* Mn₂Pt₄Zn₃ (C2/m): r2SCAN N(EF) with SOC 0.29 per eV per atom, cohesive energy per atom with spin-orbit coupling (SOC) 4.07 eV/atom
* BaF₄Zn (I4/mcm): r2SCAN shifted to the HSE06 gap no(589 nm) 1.49, refractive index along the c axis at 589 nm 1.50; vs measured: BaF4Zn (Cmc21): refractive index = 1.507 (at 1060 nm, middle principal value), refractive index = 1.517 (at 530 nm, along c)
* AsSeSn₃Te (P2₁/m): r2SCAN+rVV10 mean ε2 over 800–2500 nm (interband only, no Drude term) 20
* CaLaNi₂Sb₂ (P6₃/mmc): r2SCAN average partial charge on calcium by Bader partitioning 1.43 e, average partial charge on lanthanum by Bader partitioning 1.57 e, average partial charge on nickel by Bader partitioning -0.53 e, average partial charge on antimony by Bader partitioning -0.96 e
* CsSbO3 (R-3): r2SCAN mh* (ab plane) 6.0 mₑ, hole mass parallel to the c-axis 26 mₑ
* Ca2Pt2In3Sn (Cm): r2SCAN imaginary part of the interband dielectric function at 0.5 eV 43, imaginary part of the interband dielectric function at 0.75 eV 29, imaginary part of the interband dielectric function at 1 eV 29, imaginary part of the interband dielectric function at 1.25 eV 21, imaginary part of the interband dielectric function at 1.5 eV 20, imaginary part of the interband dielectric function at 2 eV 16
* C₁₃H₁₃ClN₂O (P1̄): r2SCAN+rVV10 effective mass of holes at 19° to the ab-plane normal 3.4 mₑ, hole effective mass at 18° from the a axis 5.7 mₑ, effective hole mass at 17 degrees from the direction perpendicular to the a–c plane 13 mₑ
* Br₄HIr (C2/c): r2SCAN+rVV10 mean Bader atomic volume of iridium 16.5 Å^3, mean Bader atomic volume of hydrogen 3.9 Å^3, mean Bader atomic volume of bromine 31.6 Å^3
* RbHg3Br7 (C2/m): r2SCAN+rVV10 slope of Eg versus pressure -175 meV/GPa, calculated bandgap volume deformation potential αV 2.42 eV, calculated aV (lowest direct gap) 2.62 eV, bulk modulus under hydrostatic loading 13.8 GPa
* Ce₂Cs₂S₆Sc (C2/m): r2SCAN+rVV10 spin polarisation of the current 100 %
* Se₂Sr (C2/c): r2SCAN+rVV10 shifted to the HSE06 gap calculated E_onset − Eg 0.37 eV, direct absorption onset at α = 10 μm⁻¹ 2.02 eV, ideal solar cell efficiency η (thickness L = 0.5 μm, direct absorption) 22.9 %
* Bi2FeO6 (P321): r2SCAN+U Bi 6s orbital occupancy per atom 1.3, barycentre of the filled part of the Bi 6s band referenced to the Fermi energy -9.45 eV, Bi 6p orbital occupancy per atom 1.1, barycentre of the filled part of the Bi 6p band referenced to the Fermi energy -4.90 eV, Fe 3d orbital occupancy per atom 5.6, barycentre of the filled part of the Fe 3d band referenced to the Fermi energy -6.26 eV
* BrIO₂Pr₂ (P4mm): r2SCAN+rVV10 shifted to the HSE06 gap (remark: 4f levels left out) direct absorption onset at α = 1 μm⁻¹ 5.15 eV, calculated E_onset − Eg 0.27 eV, direct absorption onset at α = 10 μm⁻¹ 5.61 eV, absorption coefficient at 589 nm from direct transitions 0.00 per μm, ideal solar cell efficiency η (thickness L = 0.5 μm, direct absorption) 0.0 %
* PrS₆Y₃ (P2₁/m): r2SCAN second-order elastic constant C44 37.9 GPa, second-order elastic constant C55 35.8 GPa, second-order elastic constant C66 25.5 GPa, second-order elastic constant C15 0.1 GPa, second-order elastic constant C25 -1.2 GPa, second-order elastic constant C35 -9.3 GPa
* AgCu(NH₃)₄(SCN)₃ (C2/m): r2SCAN+rVV10 EFG tensor eigenvalue Vzz for Ag 2.64 ×10²¹ V/m², asymmetry parameter of the electric field gradient at Ag 0.84, EFG tensor eigenvalue Vzz for Cu -6.72 ×10²¹ V/m², asymmetry parameter of the electric field gradient at Cu 0.09, absolute value of the nuclear quadrupole coupling constant of copper 35.7 MHz, highest NQR transition frequency for Cu 17.9 MHz
* PRh₆Y₂ (Fm3̄m): r2SCAN unscreened Drude plasma energy 4.34 eV, lowest-energy plasmon 11.45 eV, solar energy absorption of an opaque layer 43 %, luminous transmittance of a 10 nm thick film 20 %, mean ε2 over 800–2500 nm (interband only, no Drude term) 24
* Fe₈InNb₃ (P3m1): r2SCAN Fermi-level DOS projected onto Nb 4d orbitals (per eV per Nb atom) 1.19, Fermi-level DOS projected onto Fe 3d orbitals (per eV per Fe atom) 0.62, Fermi-level DOS projected onto In 5s orbitals (per eV per In atom) 0.018, Fermi-level DOS projected onto In 5p orbitals (per eV per In atom) 0.26
* CaCo₂O₁₄P₄ (P1): r2SCAN+U Co 3d orbital occupancy per atom 6.7, centre of gravity of the occupied Co 3d states with respect to the top of the valence band -4.87 eV, P 3p orbital occupancy per atom 1.1, centre of gravity of the occupied P 3p states with respect to the top of the valence band -5.43 eV, O 2p orbital occupancy per atom 5.1, centre of gravity of the occupied O 2p states with respect to the top of the valence band -2.98 eV
* AlHf₄N₃ (P6₃/mmc): r2SCAN average partial charge on aluminum by Bader partitioning -0.83 e, average partial charge on hafnium by Bader partitioning 1.70 e, average partial charge on nitrogen by Bader partitioning -1.99 e
* AlLaSn (P6̄m2): r2SCAN atomic volume 26.8 Å3/atom
* C₁₈H₁₂CuN₂O₂ (P2₁/c): r2SCAN+rVV10 density-of-states mass of conduction electrons 10 mₑ, effective DOS Nc (T = 300 K) 8.4e+20 cm⁻³, energy separation to the next conduction band of the same spin 0.00 eV, energy offset to the CBM of the other spin channel 0.01 eV, hole effective mass 4.6 mₑ, density of states effective mass of holes 6.8 mₑ
* Au₂PRbS₄ (I222): r2SCAN+rVV10 calculated lowest direct energy gap with spin–orbit effects 1.68 eV
* AgAl₂Ba (R3̄m): r2SCAN EFG tensor eigenvalue Vzz for Ba -6.16 ×10²¹ V/m², asymmetry parameter of the electric field gradient at Ba 0.00, absolute value of the nuclear quadrupole coupling constant of barium 35.1 MHz, highest NQR transition frequency for Ba 17.6 MHz, EFG tensor eigenvalue Vzz for Ag 7.49 ×10²¹ V/m², asymmetry parameter of the electric field gradient at Ag 0.00
* rock-salt BrK: r2SCAN+rVV10 shortest K–Br distance 3.27 angstrom